Simulation summary

At the rev-vdW-DF2 level, RhH(PF3)4 adsorbed on Rh(111) precovered with 5.7 CO per nm² (1.57 nm² cell) shows a shortest bond from adsorbate Rh to surface Rh of 2.85 Å, a shortest bond from adsorbate P to surface Rh of 2.30 Å, a shortest bond from adsorbate F to surface Rh of 2.38 Å, a shortest bond from adsorbate H to surface Rh of 1.77 Å, a longest Rh-P bond length within the adsorbate of 2.42 Å and a longest F-P bond length within the adsorbate of 1.67 Å.